Sr2AgGa in No. 123, (110)-oriented surface, d_slab = 8.1 Å by PET-OMat-S (machine-learned potential) => γ_surf 0.44 J m⁻²
SrLaCuSe3 in No. 11, (010)-oriented surface, d_slab = 8.2 Å by PET-OMAD-S (machine-learned potential) => γ_surf 0.62 J m⁻²
AlSnS2 in No. 166, (11-20)-oriented surface, d_slab = 3.5 Å by HSE06 (remark: doubtful: it includes the strain energy of another functional's geometry) => γ_surf 0.22 J m⁻²
ordered Ga0.5Al0.5Bi in No. 160, (11-20)-oriented surface, d_slab = 6.7 Å by N12 (remark: doubtful: it includes the strain energy of another functional's geometry) => γ_surf 0.35 J m⁻²
lithium hexafluorozirconate in No. 162, (11-20)-oriented surface, d_slab = 5.0 Å by SevenNet-0 (machine-learned potential) => γ_surf 0.43 J m⁻²
Ti2Pt2Pd in No. 127, (100)-oriented surface, d_slab = 3.6 Å by EAM (force field) => γ_surf 2.01 J m⁻²
HfTa2Mn3 in No. 123, (110)-oriented surface, d_slab = 4.3 Å by r2SCAN => γ_surf 2.29 J m⁻²
TaCoNiAl in No. 216, (110)-oriented surface, d_slab = 4.2 Å by SevenNet-l3i5 (machine-learned potential) => γ_surf 1.60 J m⁻²